Compound, Space group, Case, Functional, Remark, Result
CsGa7, R-3m, -, r2SCAN, -, phonon-limited electrical resistivity at room temperature in the lowest-resistivity direction 70.13 micro-ohm cm
KGe3As3, "Pnma, no. 62", (001) surface plane, r2SCAN+rVV10, -, ionization potential 3.19 eV
K2Mo2O7 (potassium molybdenum oxide), "P-1, no. 2", -, r2SCAN+rVV10, -, density 3.73 g/cc; energy above the convex hull of competing phases -19 meV/atom; cohesive energy (E_coh) 5.35 eV atom⁻¹
ordered Ga0.5Al0.5Sb, "I-42d, no. 122", -, r2SCAN+rVV10, -, bulk elastic modulus 57 GPa
La2ZnTiO6 (lanthanum zinc titanium oxide), "P21/c, no. 14", (010) surface plane, PBEsol, -, surface energy 1.05 J/m^2
RbSb, P212121, -, perturbation theory (r2SCAN), -, ε_∞ (AMSET input) 6.9
NbVO5 (niobium vanadium oxide), "Pnma, no. 62", -, r2SCAN+rVV10, -, volume 16.4 Å3/atom
inverse spinel MgIn2O4, "Imma, no. 74", -, harmonic phonons in HSE06 (as a correction to r2SCAN's), -, "1D u_rms (O, 298 K, HSE06) 0.076 angstrom; HSE06 oxygen phonon band center 438 cm^-1"
ordered Ba0.25Sr0.75O, "Pm-3m, no. 221", -, r2SCAN, -, "largest eigenvalue of κ_lat (r2SCAN, phonon BTE, T = 300 K) 4.01 W m-1 K-1"
H-type La2Si2O7, P-1, -, r2SCAN, -, highest Γ-point phonon frequency without LO–TO splitting 1031 cm^-1; Raman shift of the strongest line from 120 to 400 cm⁻¹ 335 cm^-1; scattering efficiency S of the strongest band at Raman shifts from 120 to 400 cm⁻¹ 20.5 10⁻⁹ per cm and steradian; Raman area ratio A_peak/A_total (strongest peak within 120–400 cm⁻¹ over full spectrum) 8 %; combined scattering efficiency of all Raman peaks from 120 to 400 cm⁻¹ (longitudinal optical phonons omitted) 150.4 10⁻⁹ per cm and steradian
intermetallic Lu2Y, "R-3m, no. 166", -, r2SCAN, the magnetic order is undecided, site magnetic moment (max.) 0.30 μ_B; μ_0M_s 0.20 T; magnitude of the spin polarisation of the Fermi-level density of states 5 %; min(E_non-FM) − E_FM 2 meV per magnetic atom
LiNb2O5 (lithium niobium oxide), "C2/m, no. 12", -, HSE06, without LO-TO splitting, highest Γ-point phonon frequency 800 cm^-1